Calculated properties

Formula & Symmetry & Case & Theory & Remark & Result \\
\hline
orthorhombic NaSi$_6$ & #63 & r²SCAN geometry, a < b < c setting & LAK + Boltzmann transport with a constant mean free path & the same calculation in r2SCAN missed its lab check; so anisotropic that a polycrystal's value can lie far from the mean & ordinary R$_H$ (B ∥ a, B → 0, 295 K) -13.4 ×10⁻¹⁰ m³/C; ordinary Hall effect (OHE) coefficient in a weak b-axis magnetic field at 295 K (negative for electrons) -4.99 ×10⁻¹⁰ m³/C; ordinary weak-field Hall coefficient at 295 K with the field along the c axis (negative for electron-like carriers) 0.177 ×10⁻¹⁰ m³/C; directionally averaged low-field Hall coefficient R$_0$ at T = 295 K -6.08 ×10⁻¹⁰ m³/C \\
monoclinic (P21/c) Hf0.5Zr0.5O2 with La on 6.25% of the cation sites and F on 3.12% of the anion sites & - & stress-free, one quasi-random Hf15Zr15La2O62F2 cell & DFT-r2SCAN & not checked against measurements & ε$_∞$ (mean) 4.61 \\
a-InGaZnO$_4$ cooled at a rate of 3 × 10¹² K/s & - & Ga atom (bonded to 4 O; 3.03 Å from the defect) (the higher in coupling of 2 such) at an O vacancy (charge +2; the missing O was bonded to 1 In, 1 Ga and 1 Zn; nearest metals Zn at 2.3 Å, Zn at 2.8 Å, Ga at 3.0 Å, Ga at 3.0 Å and In at 3.2 Å) & LAK on r2SCAN geometries & such values missed their lab check; a learned potential made the glass & ⁷¹Ga C_Q 24.5 MHz \\
indium zinc oxide (amorphous, 1 In per 3 Zn) & - & Zn atom (bonded to 4 O; 3.82 Å from the defect) at an O vacancy (charge 0; the missing O was bonded to 1 In and 3 Zn; nearest metals Zn at 1.6 Å, Zn at 1.8 Å, In at 1.9 Å, Zn at 3.1 Å and Zn at 3.2 Å) & DFT-r2SCAN & not checked against measurements; a learned potential made the glass; it may ionize in a larger cell; with the core hole its sign may differ & initial-state contribution to the Zn 1s binding energy shift from the average over Zn atoms in the defect-free film 0.15 eV; initial-state contribution to the Zn 1s binding energy shift, referenced to the same atom with no defect present 0.14 eV \\
O-site Cl dopant in amorphous InGaZnO (In/Ga/Zn = 5/1/6) & - & mean across sites, E$_F$ at CBM, reservoirs ½Cl$_2$ and ½O$_2$ & HSE06 (relaxed in HSE06) & a learned potential made the glass; not checked against measurements; the sites that gave a value needn't be typical; some sites trap no further electrons; some of its traps are shallow in r2SCAN, and may ionise in a larger cell & E$_{form}$, charge state -1 3.26 eV \\
InMe3 adsorbed on α-cristobalite SiO2(101) with 4.9 single silanols per nm² & - & molecular adsorption, coverage 0.61 nm⁻² & RPBE-D3//r2SCAN+rVV10 & the same calculation in r2SCAN+rVV10 missed its lab check & adsorption energy (negative if bound) -0.62 eV \\
fluorite calcium fluoride & - & Ca-site Ge & DFT-r2SCAN & - & Ge–F nearest-neighbour bond length for charge -3 2.29 angstrom; displacement of Ge from the lattice site in charge state -3 1.07 angstrom; Ge–F nearest-neighbour bond length for charge -4 2.37 angstrom; displacement of Ge from the lattice site in charge state -4 1.12 angstrom \\
amorphous phase of In-Ga-Zn-O with 2:2:1 cation stoichiometry & - & Zn atom (neighbours O at 1.92, 1.94, 1.97 and 1.99 Å; nearest metal Ga at 3.16 Å; 2.46 Å from the defect) at interstitial H (charge +1; as a hydroxyl; nearest metals Zn at 2.5 Å, Zn at 2.7 Å, Ga at 2.8 Å, In at 2.8 Å and In at 2.9 Å) & HSE06 on r2SCAN geometries & such values missed their lab check; a learned potential made the glass & ⁶⁷Zn C_Q -13.1 MHz; EFG asymmetry parameter η 0.77 \\
an extra Cs atom in organosilicate glass (SiCOH) with CH2 as a quarter of its bridges & - & charge +1, Fermi level at mid-gap, mean over cells' lowest sites & HSE06 on r2SCAN geometries & not checked against measurements; the glass is a bond-switching model & incorporation energy relative to an isolated Cs atom -2.43 eV \\
gaseous HSCH2CH2SH & - & name: 1,2-ethanedithiol & ωB97M-V without VV10//ωB97X-D3(BJ) & - & dipole moment 1.15 D \\
conversion of cyclo[CH$_2$CH$_2$CH$_2$CHCH]* to cyclo[CH$_2$CH$_2$CHCHCH]* + H* over IrSi(011) (Si-terminated, axes chosen so that b < a < c) & - & - & rev-vdW-DF2 & this method missed its lab check & barrier height from the adsorbed reactant to the transition state 0.70 eV; E$_{TS}$ − E(gas-phase reactant) -0.53 eV \\
Si(100)-(2×1), with one NH2 and one H on each dimer, and every NH2 on the same side of the row & - & band of the rock of CH3 bonded to Si (the 2nd highest in wavenumber of 3 such; 2 modes per cell) at the reacting site after the step N-H* + SiMe3(NMe2) → N-SiMe3* + HNMe2, 1.2 nm² cell & DFT-PBEsol & not checked against measurements; the product may have lower forms & IR intensity per cell with the field normal to the surface 6.0 km/mol \\
monolayer HfSe2 on a polar monolayer of α-In2Se3-type Ga2Se3 & - & 1×1 on 1×1 cells, the polar layer strained to fit, as the polar layer's dipole switches from away from HfSe2 to toward it & rev-vdW-DF2 & not checked against measurements; rough, as the gap is nearly or fully closed & energy change per unit area 0.64 meV Å⁻²; change in ΔE$_V$ (E$_V$ of HfSe$_2$ minus E$_V$ of the polar layer) -0.800 eV; change in conduction band offset (HfSe$_2$ CBM minus polar-layer CBM) -0.698 eV; shift in mean atomic-site electrostatic potential of HfSe$_2$ with respect to that of the polar layer 0.803 V \\
an adlayer of atomic Ru on Ru(10-15) & - & 1.35 nm² cell & RPBE//rev-vdW-DF2 & not checked against measurements & average formation energy per adsorbed species at 0.7 per square nanometre, referred to solid ruthenium 0.36 eV; average formation energy per adsorbed species at 5.9 per square nanometre, referred to solid ruthenium 0.03 eV; average formation energy per adsorbed species at 8.9 per square nanometre, referred to solid ruthenium 0.02 eV; average formation energy per adsorbed species at 17.7 per square nanometre, referred to solid ruthenium 0.02 eV \\
monoclinic HfO$_2$ ($\bar{1}$11), hydroxylated to 2.3 terminal and 2.3 bridging OH per nm², with 6.1 HCl adsorbed per nm² & - & 1.31 nm^2 surface supercell & HSE06//r2SCAN+rVV10 & - & highest occupied energy level in the top half of the slab with respect to vacuum -8.54 eV; conduction band minimum of the slab's upper half relative to vacuum -3.12 eV \\
a stack of MoS2, MoS2 and WS2 (bottom to top) in AbA CaC AbA stacking & - & sites lettered from the bottom, anions in capitals, strained to a common lattice & rev-vdW-DF2 with spin-orbit coupling & not checked against measurements & layer-projected weight of the conduction band minimum (CBM) on layer 2 from the bottom 61 %; layer-projected weight of the conduction band minimum (CBM) on layer 3 from the bottom 12 % \\